r2SCAN+rVV10 run on cubic In7Cl9 (Pa-3, no. 205), (110) face finished: surface energy γ = 0.26 J/m^2
r2SCAN+rVV10 run on CdZnIn4Se4S4 (P-4), (100) surface finished: surface energy γ = 0.79 J/m^2
r2SCAN+rVV10 run on tetragonal MgInAlTe4 (I-4, no. 82), (103) face finished: surface energy γ = 0.54 J/m^2
DFT (r2SCAN) run on orthorhombic MgPt3O6 (Cmmm, no. 65), (021) face finished: surface energy γ = 1.36 J/m^2